Computed values

According to HSE06, a (11-20)-oriented surface of BaCeN2 (barium cerium nitride) [P63/mmc] (7.3 Å thick) has an E_vac − E_CBM of 1.00 eV.

According to rev-vdW-DF2, B3 Ga1 N3 P1 (11-20) [P3m1] (5.8 Å thick) has an E_vac − E_CBM of 4.06 eV.

According to rev-vdW-DF2, pyrite-type GeN2 (001) (9.4 Å thick) has an E_vac − E_CBM of 4.43 eV.

At the LDA level, a (110)-oriented surface of BaTiV2O8 (barium titanium vanadium oxide) [C2/m] (14.1 Å thick) shows an E_vac − E_CBM of 4.35 eV.

At the HSE06 level, the (010) surface of CdS [Pmmn] (19.1 Å film) shows an E_vac − E_CBM of 4.14 eV. In the lab, CdS (P63mc) shows an electron affinity of 4.5 eV.

According to r2SCAN, As1 In1 Se1 Zn1 (11-20) [R3m] (12.5 Å thick) has an E_vac − E_CBM of 4.05 eV.

At the SOGGA level, the (100) surface of Ra2MgF6 [I4/mmm] (6.1 Å film) shows an E_vac − E_CBM of 1.95 eV.

According to HSE06, ordered In0.75Ga0.25Te (11-20) [R-3m] (4.3 Å thick) has an E_vac − E_CBM of 4.51 eV.

According to HSE06, the (100) surface of Mg3S2Se [Immm] (7.4 Å film) has an E_vac − E_CBM of 3.19 eV.

According to PBEsol, the (11-20) surface of InAlSe2 [R3m] (9.3 Å film) has an E_vac − E_CBM of 4.18 eV.

According to PBEsol+D3(BJ), ordered Cd0.75Zn0.25S0.75Te0.25 (11-20) [R3m] (12.4 Å thick) has an E_vac − E_CBM of 4.74 eV.

According to MS-B86bl, the (110) surface of BaSrSi [F-43m] (13.6 Å film) has an E_vac − E_CBM of 2.19 eV.

According to AM05, the (11-20) surface of Ca2AsI [R-3m] (4.3 Å film) has an E_vac − E_CBM of 1.77 eV.

At the PBEsol level, a (11-20)-oriented surface of Rb2K2BeAs2 (rubidium potassium beryllium arsenide) [R-3m] (11.4 Å thick) shows an E_vac − E_CBM of 2.11 eV.

According to PBEsol, a (110)-oriented surface of Cs2RbScF6 (cesium rubidium scandium fluoride) [Fm-3m] (9.9 Å thick) has an E_vac − E_CBM of 1.66 eV.

At the HSE06 level, ordered Ge0.25Si0.75 (100) [Pmmn] (H-terminated 11.7 Å slab) shows an E_vac − E_CBM of 3.37 eV.

According to TM, a sheet of ordered SnS1.5Te0.5 (remark: doubtful) has an E_vac − E_CBM of 5.56 eV.

At the r2SCAN+rVV10 level, C1 Mg1 N2 (11-20) [P63/mmc] (6.5 Å thick) shows an E_vac − E_CBM of 1.81 eV.

According to HSE06, a sheet of Ge1 Te1 [P212121] (2 monolayers) has an E_vac − E_CBM of 3.86 eV. Experimentally, Ge1 Te1 (R3m) has an electron affinity of 4.2 eV (2e+20 carriers per cm³, from Al-Al2O3-Ge1 Te1 junction, tunnelling).

According to r2SCAN, ordered SnS0.5Te0.5 (010) [Pmc21] (9.2 Å thick) has an E_vac − E_CBM of 4.09 eV.

At the LDA level, a sheet of F8 Ge2 Sn1 [C2/m] (1-layer slab) shows an E_vac − E_CBM of 3.93 eV.

According to rVV10, neutral Pt on the Se site (site 1 of 2) in a sheet of ordered PtS0.5Se1.5 (supercell of 24 atoms) has an E_vac − E_CBM of 4.56 eV.

According to PBEsol, the (11-20) surface of ScCuSe2 [P3m1] (7.8 Å film) has an E_vac − E_CBM of 3.83 eV.

According to rVV10, the (100) surface of Mg3ZnO4 [P4/nmm] (4.5 Å film) has an E_vac − E_CBM of 4.03 eV.